Task: estimate the GGA-PBEsol result for ZnTa3S6 in P6_3/mcm, No. 193.
Answer: bulk modulus 75 GPa

Task: estimate the r2SCAN meta-GGA result for RbBa3Pt8 in R3m, No. 160.
Answer: theoretical band gap 0.0 eV

Q: What does r2SCAN meta-GGA give for Pt3Cd7 in I4/mmm, No. 139?
A: The shear modulus is 37 GPa and the Young's modulus is 98 GPa.

Task: estimate the r2SCAN meta-GGA result for the (100) surface of Ca2Pt in Pnma.
Answer: work function 2.8 eV

Task: estimate the r²SCAN+rVV10 result for MgZnHfO4 in P4_122, No. 91.
Answer: formation energy -2.9 eV/atom

Task: estimate the PBE0 result for BaLa2UO7 in Cmcm, No. 63.
Answer: theoretical band gap 4.0 eV

Task: estimate the r2SCAN meta-GGA result for ScTcN2 (1 0 3) in Pnma, No. 62 (remark: on (103), next to Tc).
Answer: barrier to splitting adsorbed CH4 in r2SCAN 0.18 eV, transition-state energy for splitting CH4 in r2SCAN -0.01 eV and energy of CH4's fragments side by side in r2SCAN -0.83 eV

Task: estimate the r2SCAN meta-GGA result for FeCo2B3 (1 2 0) in Pnma, No. 62.
Answer: surface energy 2.4 J/m2

Task: estimate the r2SCAN meta-GGA result for CaTa2O4 in Cmcm.
Answer: magnetic moment 0.0 μB/atom

Q: What does r2SCAN meta-GGA give for CsBaPd6Si2 in P6/mmm, No. 191?
A: The theoretical band gap is 0.0 eV.

Task: estimate the HSE06 hybrid DFT result for Cs2SnTe3 in P-1, No. 2.
Answer: theoretical band gap 1.9 eV

Task: estimate the r2SCAN meta-GGA result for Ca3WO6 (tricalcium tungstate) in R3, No. 146.
Answer: magnetic moment 0.0 μB/atom

Task: estimate the r²SCAN+rVV10 result for SrGaSbO in P63mc.
Answer: bulk modulus 55 GPa

Q: What does the study of adsorption in HSE06 (starting from r²SCAN's structures) give for BaNi3As2 (0 0 1) in C2/m, No. 12?
A: The adsorption energy of H by HSE06 is -0.27 eV, the adsorption energy of S by HSE06 is -1.26 eV and the adsorption energy of H less that of S by HSE06 is 0.99 eV.

Q: What does HSE06 hybrid DFT give for AlWO4 in C2/m?
A: The theoretical least direct gap is 2.39 eV, the theoretical band gap with spin-orbit coupling is 2.32 eV, the density is 7.73 g/cm³ and the energy above competing phases is -12 meV/atom.
Measurements on it find a density of 7.69 g/cm³ (single crystal).

Task: estimate the HSE06 hybrid DFT result for Ba3Hf2TaNbO12 in R3m.
Answer: theoretical band gap 3.9 eV